Computed values

Crystal & System & Functional & Remark & Increase in Gibbs energy at 25 °C across the pair of points setting the barrier in ωB97M-V [kJ/mol] \\
\hline
neutral Sn–O bond hydrolysis in SnF3–OSn(OH)3 (SnO2 cluster model) in water & +3 explicit H2O, pure H2O, hydrolysis & B3LYP-D4/C-PCM & this method missed its lab check; the metal has fewer neighbors than in many solids, so may react far more easily than its film; the metal may hold too few waters; ωB97M-V's barriers on metals are below measured ones; forms with a further bridge, which can be much lower, were left out & 69.3 \\
Si–Si bond cleavage in Si(SiH3)3-SiH3 (a cluster model of silicon) via acid hydrolysis with aqueous H3O⁺ & 1 M etchant, +3 explicit H2O, dissociative route & B3LYP-D4/C-PCM & this method missed its lab check; probably too high, as the hydronium must stay beside the bond & 211.5 \\
cleavage of the Hf–O bond by H2O2 (O–O bond retained) in water for the HfF3-OHf(OH)3 cluster model of HfO2 & extra explicit waters: 3, etchant: 1 M, path: new group binds to the metal first & B3LYP-D4/C-PCM & this method missed its lab check; the metal has fewer neighbors than in many solids, so may react far more easily than its film; the metal may hold too few waters; ωB97M-V's barriers on metals are below measured ones; forms with a further bridge, which can be much lower, were left out & 54.7 \\
aqueous Ge–O bond hydrolysis in the SiGe oxide cluster model Ge(OH)3-OSiH3 & +6 explicit H2O, pure H2O, associative & B3LYP-D4/C-PCM & this method missed its lab check & 38.1 \\
Si–Ge oxidation reaction between HO2⁻ and the Si(GeH3)(SiH3)(OH)–GeH3 molecular cluster model of SiGe in aqueous solution & with 3 extra water molecules treated explicitly, 1 mol L⁻¹ etchant, oxidation via a multistep mechanism & B3LYP-D4/C-PCM & this method missed its lab check; ωB97M-V's barriers for Ge and SiGe are far above those from measured etch rates & 48.8 \\
the aqueous cleavage of the Si-H bond of Si-H on the dimer of a nine-atom cage cut from Si(100) and capped with H (a cluster model of silicon) by F⁻ & 3 further explicit waters, etchant at 1 mol/L, associative path & B3LYP-D4/C-PCM & this method missed its lab check & 150.2 \\
aqueous cleavage of the Si-N bond of SiCl(OH)2-NHSiH3 (a cluster model of nitride with leftover Cl) by HF with HCl & 1 M pre-complexed etchant, +3 explicit H2O, associative route & B3LYP-D4/C-PCM & this method missed its lab check; ωB97M-V's Si-N barriers are far below those from measured etch rates & 43.4 \\
aqueous cleavage of the Si-O bond of SiF-O at a bridgehead of the cage Si(OSiH2O)3SiH (a cluster model of SiO2) by F⁻ & 3 extra explicit H2O, [etchant] = 1 M, associative pathway & B3LYP-D4/C-PCM & this method missed its lab check & 70.5 \\
OH⁻-induced rupture of the Si-O linkage in the Si(OSiH3)2(OH)-OH cluster (a model of SiO2) in aqueous solution & 3 extra explicit H2O, [etchant] = 1 M, associative pathway & B3LYP-D4/C-PCM & this method missed its lab check & 72.4 \\
the aqueous oxidation of the Ga-Sb bond of GaCl2(H2O)-SbH2 (a cluster model of GaSb) by Br2 & 3 further explicit waters, etchant at 1 mol/L, multistep oxidation & B3LYP-D4/C-PCM & this method missed its lab check; a deeper minimum may come first, from which it would be higher; rough, as its top isn't a saddle; the metal has fewer neighbors than in many solids, so may react far more easily than its film; the metal may hold too few waters; ωB97M-V's barriers on metals are below measured ones & 9.9 \\
breaking of the Y-O bond in a cluster model of Y2O3, YCl2(H2O)-OY(OH)2(H2O), on reaction with HCl in the aqueous phase & 3 additional explicit water molecules, 1 M preassociated etchant, incoming ligand binds to the metal first & B3LYP-D4/C-PCM & this method missed its lab check; the metal has fewer neighbors than in many solids, so may react far more easily than its film; the metal may hold too few waters; ωB97M-V's barriers on metals are below measured ones; forms with a further bridge, which can be much lower, were left out & 43.4 \\
breaking of the Zr–O bond in the ZrO2 model compound Zr(OH)3-OZr(OH)3 by the HO2⁻ ion (its O–O bond remaining unbroken) under aqueous conditions & extra explicit waters: 3, etchant: 1 M, path: new group binds to the metal first & B3LYP-D4/C-PCM & this method missed its lab check; the metal has fewer neighbors than in many solids, so may react far more easily than its film; the metal may hold too few waters; ωB97M-V's barriers on metals are below measured ones; forms with a further bridge, which can be much lower, were left out & 26.3 \\
HF2⁻ attack on a Sn(OH)2F-OSn(OH)3 cluster representing SnO2 with Sn–O bond rupture in aqueous medium & extra explicit waters: 3, etchant: 1 M, path: new group binds to the metal first & B3LYP-D4/C-PCM & this method missed its lab check; the metal has fewer neighbors than in many solids, so may react far more easily than its film; the metal may hold too few waters; ωB97M-V's barriers on metals are below measured ones; forms with a further bridge, which can be much lower, were left out & 84.4 \\
aq. Br2 oxidation of In(OH)2(H2O)-AsH2 (In-As bond, InAs cluster model) & with 3 extra water molecules treated explicitly, 1 mol L⁻¹ etchant, oxidation via a multistep mechanism & B3LYP-D4/C-PCM & this method missed its lab check; rough, as its top isn't a saddle; the metal has fewer neighbors than in many solids, so may react far more easily than its film; the metal may hold too few waters; ωB97M-V's barriers on metals are below measured ones & 8.6 \\
the aqueous cleavage of the Si-N bond of Si(NH2)3-NH2 (a cluster model of silicon nitride) by F⁻ & 6 further explicit waters, etchant at 1 mol/L, associative path & B3LYP-D4/C-PCM & this method missed its lab check; ωB97M-V's Si-N barriers are far below those from measured etch rates & 49.7 \\